Computed values

1. antimony in place of an tantalum atom in amorphous Ta50C25N25, sample mean, one value per site: DFT-r2SCAN (remark: not checked against measurements; a learned potential made the glass; some hops differ from the host atom's; only 1 site gave a value; sites were chosen for an easy hop of the host's atom) binding energy to a neighbouring Ta vacancy (positive if they attract) 0.36 eV, activation energy of the vacancy hop relative to Ta's own (barrier difference less binding) -0.81 eV
2. zinc-blende Si0.5Ge0.5, substitutional Mn on the Si site, an ordered alloy, charge 0, spin 3/2, about C3v symmetry, nucleus: Si with 4 Ge at 2.37 to 2.40 Å, 4.01 Å from the atom with the most spin, mean of 3 alike: DD-PBE0 on HSE06 geometries (remark: may be spin-contaminated; sensitive to the k-mesh; the isotropic part lacks core polarization) isotropic ²⁹Si hyperfine coupling a -8.39 MHz, axial ²⁹Si hyperfine coupling b (A∥ = a + 2b) -0.90 MHz